## tetragonal Fe₂PtPd in I4/mmm
LDA results
remark: doubtful: it includes the strain energy of another functional's geometry
heat of formation: -0.09 eV/atom

## monoclinic ordered Hf₀.₂₅Zr₀.₅Ti₀.₂₅N in P2/m
r²SCAN results
heat of formation: -1.96 eV/atom

## orthorhombic Co₄HfTaSi₄ in Cmmm
GGA-PBE results
heat of formation: -0.63 eV/atom

## trigonal Au₅HgSbO₆ in P3̄1c
PBE+D3 results
remark: doubtful: it includes the strain energy of another functional's geometry
heat of formation: -0.31 eV/atom

## YScTa2O8 in C2
r²SCAN results
remark: doubtful: it includes the strain energy of another functional's geometry
heat of formation: -3.50 eV/atom

## hexagonal Mg₂AsTe₂ in P6₃/mmc
optB88-vdW results
remark: doubtful: it includes the strain energy of another functional's geometry
heat of formation: -0.32 eV/atom

## hexagonal CoAl₃ in P6̄m2
PET-OMat-S (machine-learned potential) results
heat of formation: -0.14 eV/atom
experimental value: CoAl3 (phase not stated): formation enthalpy = -36.4 kcal/mol (298 K)

## SiSn in C2/c
GGA-PBEsol results
heat of formation: 0.15 eV/atom

## pyrite-type FeTe₂
rev-vdW-DF2 results
heat of formation: -0.19 eV/atom
experimental value: FeTe2 (Pnnm): formation enthalpy = -17.2 kcal/mol (298 K)

## hexagonal ordered Hf₀.₃₇₅Zr₀.₆₂₅N in P6̄m2, P6̄m2 ordered phase, 12% dissimilar pairs
LDA results
heat of formation: -2.15 eV/atom

## Hf4Zr2C3N3 in Cm
GGA-PBE results
heat of formation: -1.38 eV/atom

## monoclinic Na₂Cu₄S₃ in C2/m
r²SCAN results
heat of formation: -0.64 eV/atom

## tetragonal MnFe₄B₂Si in I4/mcm
GGA-PBE results
heat of formation: -0.37 eV/atom

## monoclinic TaNb₅C₅ in Cm
PET-OMat-S (machine-learned potential) results
heat of formation: -0.61 eV/atom

## WAsBr in P3m1
PBE+D3(BJ) results
heat of formation: 0.06 eV/atom

## TiZrS2Se2 in P3m1
GGA-PBE results
remark: doubtful: it includes the strain energy of another functional's geometry
heat of formation: -1.33 eV/atom

## monoclinic ordered InP₀.₅As₀.₂₅Sb₀.₂₅ in Cm
GGA-PBEsol results
heat of formation: -0.15 eV/atom

## SnSiSSe3 in P3m1
r2SCAN+D3(BJ) results
heat of formation: -0.41 eV/atom

## tetragonal Y₂AsPO₈ in I4̄m2
SevenNet-l3i5 (machine-learned potential) results
heat of formation: -2.69 eV/atom

## hexagonal BaY₂Zr in P6̄m2
r²SCAN results
remark: doubtful: it includes the strain energy of another functional's geometry
heat of formation: 0.27 eV/atom

## ScAl2BAs4 in P3m1
GGA-PBE results
heat of formation: -0.24 eV/atom

## CoCu2 in P-3m1
PBE+D2 results
remark: doubtful: it includes the strain energy of another functional's geometry
heat of formation: 0.11 eV/atom

## monoclinic CuCd₂GaS₄ in Cm
WC results
heat of formation: -0.56 eV/atom

## rock salt TiO
GGA-PBE results
heat of formation: -2.36 eV/atom
experimental value: formation enthalpy = -519.7 kJ/mol (cubic, 298 K)

## LiMnCO4 in Pnma
PBE+U results
heat of formation: -2.08 eV/atom

## PtS2 in Pa-3
rVV10 results
heat of formation: -0.23 eV/atom
experimental value: PtS2 (CdI2 type, P-3m1): formation enthalpy = -26.7 kcal/mol (298 K)

## cubic ordered Mg₀.₇₅Zn₀.₂₅O in Pm3̄m
LDA results
heat of formation: -2.70 eV/atom

## trigonal Li₃Ag₃H₅Br in P3m1
SevenNet-l3i5 (machine-learned potential) results
remark: doubtful: it relaxed to a cell whose proportions differ from the given one's by over 8%
heat of formation: -0.06 eV/atom

## GeSc4Te7 in P-3m1
rev-vdW-DF2 results
heat of formation: -1.03 eV/atom

## HoAgTe2 in I41/amd
MACE-MPA-0 (machine-learned potential) results
heat of formation: -0.86 eV/atom

## rhombohedral Ru₃Co₃Ni in R3m
GGA-PBEsol results
heat of formation: 0.18 eV/atom

## orthorhombic LiAlVP₃ in Ama2
GGA-PBEsol results
heat of formation: -0.27 eV/atom